First-principles data

r2SCAN predicts that the Hf-Ta-Sn compound HfTaSn (space group I4/mmm) has a bulk resistivity times mean free path along the axis where the product is largest of 19.0 ×10⁻¹⁶ Ω m².

r2SCAN predicts that Ru-99 Mossbauer data on Ru2EuGeAs (space group I4mm) has a δ_IS (Ru, rel. to Ru metal) of -0.52 mm/s, a Ru Mössbauer quadrupole coupling constant e²qQ of 0.24 mm/s, a ruthenium electric field gradient (V_zz) of 3.04 ×10²¹ V/m² and a Ru quadrupolar asymmetry parameter η_Q of 0.31.